{"compound": "oxidative addition [Ir(Me-amd)(CO)₂] + HI → [IrH(Me-amd)I(CO)₂] in the gas phase", "system": "Me-amd: N,N'-dimethylacetamidinate", "method": "ωB97M-V//ωB97X-D3(BJ)", "Eckart tunneling factor at the highest transition state (100 °C)": 1, "Eckart tunneling factor at the highest transition state (200 °C)": 1, "Eckart tunneling factor at the highest transition state (300 °C)": 1, "Eckart tunneling factor at the highest transition state (400 °C)": 1}